compound, space group, case, theory, remark, result
PF₃ adsorbed on PF₃-covered Rh(111) (initial coverage 3.0 per nm²), -, surface cell area 1.01 nm², optB88-vdW//rev-vdW-DF2, the same calculation in rev-vdW-DF2 missed its lab check on clean surfaces, adsorption energy (negative if bound) -1.96 eV; change in adsorption energy from the clean surface (positive if weaker) -0.15 eV
gas-phase reaction W(PF3)3 → W(PF3)2 + PF3, -, -, PBE0-D3(BJ), this method missed its lab check, bond dissociation enthalpy at 298 K 285.7 kJ/mol; reaction entropy at 298 K and 1 bar 220 J/(mol K)
monoclinic ZrO₂, -, "complex formed by an interstitial H atom and a Si substitutional on Zr (Hᵢ–Si_Zr), charge -1, C1 symmetry, local vibrational mode: the 4th highest of 6, a bend or wag of H across its bond to Si", DFT-r2SCAN, -, share of the mode's kinetic energy (on the defect's H) 0.43; share of the mode's kinetic energy (on an O 1.63 Å from the defect's Si) 0.25; share of the mode's kinetic energy (on the defect's Si) 0.24
the gas-phase ion-pair formation e⁻ + YCl2(OiPr) → YCl2⁻ + OiPr⁺ (rearranged) + e⁻, -, -, PBE0-D3(BJ)//ωB97X-D3(BJ), not checked against measurements, thermochemical threshold energy at 0 K 9.22 eV
gaseous GeH(NH2)3, -, name: triaminogermane, binary-encounter-Bethe (BEB) theory on Hartree-Fock orbitals with an ωB97M-V threshold, not checked against measurements, "electron-impact ionization rate coefficient (Maxwellian electrons, kT = 2 eV) 2.8e-16 m³/s; electron-impact ionization rate coefficient (Maxwellian electrons, kT = 3 eV) 2.2e-15 m³/s; electron-impact ionization rate coefficient (Maxwellian electrons, kT = 5 eV) 1.4e-14 m³/s; electron-impact ionization rate coefficient (Maxwellian electrons, kT = 10 eV) 7.5e-14 m³/s"
[Si(C₆H₄O₂)₂(OH)]⁻ in aqueous solution, -, "trigonal bipyramidal, singlet, ligand bound by 4 phenolic O; ligand, in any protonation state: catecholate", B3LYP-D4/C-PCM with no outer waters, -, O-H bond length of the most positive H 0.968 Å; zero-point energy 504.7 kJ/mol; coordination number of Si 5
β-Si3N4, P63/m, "Ir on Si's site, net spin 2 μB at charge -1 and 1 μB at charge -2", DD-r2SCAN, the spin is unsure; such values missed their lab check, vertical emission energy if radiative (electron capture at charge -1) 1.59 eV; vertical photoionization energy (electron release from charge -2) 3.23 eV; vertical emission energy if radiative (hole capture at charge -2) 3.72 eV; vertical photoionization energy (hole release from charge -1) 5.36 eV
a single S adatom on Pt(111), -, -, transition-state theory on PBEsol with r2SCAN+rVV10's prefactor, the same calculation in r2SCAN+rVV10 missed its lab check on barriers, rate per path of hopping in the easiest direction (25 °C) 3.9 s⁻¹; rate per path of hopping in the easiest direction (100 °C) 1100 s⁻¹; rate per path of hopping in the easiest direction (250 °C) 730000 s⁻¹; rate per path of hopping in the easiest direction (400 °C) 2.6e+07 s⁻¹